Simulation summary

| crystal | space group | case | method | remark | K (= Z*<sub>w</sub>·ρ, j ∥ jump direction, negative along the electron flow) [μΩ cm] |
|---|---|---|---|---|---|
| tetragonal LaSi<sub>2</sub> (lanthanum disilicide) | I4<sub>1</sub>/amd | hop of a host Si atom into an adjacent Si vacancy, 2.34 Å hop along (0, 0, -0.17) in fractional coordinates | PBEsol + a wind-force scattering model | the same calculation in r2SCAN missed its lab check; its sign is often wrong in transition metals | -255 |